Calculated properties

| formula | space group | theory | shear modulus [GPa] | Young's modulus [GPa] | Poisson ratio | density [g/cm³] | hydrostatic bulk modulus [GPa] | universal anisotropy index |
|---|---|---|---|---|---|---|---|---|
| ZrTaGe2Sb2 | P4mm, #99 | r²SCAN | 82.3 | 201 | 0.22 | 9.12 | 120 | 0.16 |
| MnIr5Ga4 | P4/mmm | r²SCAN | 91.5 | 243 | 0.33 | 15.5 | 239 | 0.02 |